{"formula": "LuSiO", "sg": "R-3m", "xc": "optB88-vdW", "harmonic mean of the directional hole effective masses [m₀]": 0.601}
{"formula": "Sr2Al2Te5", "sg": "P-3m1", "case": "on the lattice of Ca2Al2Te5", "xc": "rev-vdW-DF2", "remark": "doubtful: the gap is so narrow that the bands may be inverted", "harmonic mean of the directional hole effective masses [m₀]": 0.439}
{"formula": "zinc-blende SiGe", "case": "+2% uniaxial strain along [001], other dimensions held", "xc": "GFN1-xTB (tight binding)", "harmonic mean of the directional hole effective masses [m₀]": 0.199, "E_strain [meV/atom]": 3.257, "σ (uniaxial, tension positive) [GPa]": 2.211}
{"formula": "TlNiAlF6", "sg": "P312", "case": "+2.4% biaxial strain in the (0001) plane", "xc": "r2SCAN", "remark": "doubtful", "harmonic mean of the directional hole effective masses [m₀]": 8.953}